Simulation summary

Nb4GeSiN2 (P-6m2, #187) by r2SCAN → formation energy -0.8 eV/atom